Computed values

MgPb2Zn3Te6 (Pmm2)
functional: r²SCAN
average volume per atom: 35 Å³/atom

tantalum selenide Ta2Se5 (Pmmn), biaxially strained by -1% in the (001) plane
functional: GLLB-SC
remark: doubtful
orientationally averaged effective hole mass (harmonic average): 0.698 m_0

Sn2BO3Br (P321)
functional: AM05
average volume per atom: 20 Å³/atom

Zr-Rh-Cu compound ZrRh2Cu (I4/mmm)
functional: SevenNet-0 (machine-learned potential)
formation enthalpy: -0.6 eV atom⁻¹

W-Mn-Fe-Ga compound WMnFeGa (P4222)
functional: LDA
calculated band gap E_g: 0.0 eV

KNCO (R3m)
functional: LDA
average volume per atom: 18 Å³/atom

K2TeCl4I2 (I4/m)
functional: r²SCAN
average volume per atom: 35 Å³/atom

cesium lithium uranium oxide Cs2Li4UO6 (P-3m1)
functional: HSE
calculated lowest direct bandgap: 4.193 eV
orientationally averaged effective hole mass (harmonic average): 1.418 m_0

La-Sm-Ag compound La2SmAg (I4/mmm)
functional: MACE-MPA-0 (machine-learned potential)
remark: not the ground state; without LO-TO splitting
highest Γ-point phonon frequency: 92 cm^-1

Co2GeSi (Pmma)
functional: GGA-PBEsol
magnetic moment per atom: 0.2 μB/atom

Cu2MnSbS4 (Fmm2), 120° spin-spiral state
functional: HSE
magnetic moment per atom: 0.0 μB/atom

InAlPAs (Pmn21)
functional: r²SCAN
remark: without LO-TO splitting
highest Γ-point phonon frequency: 421 cm^-1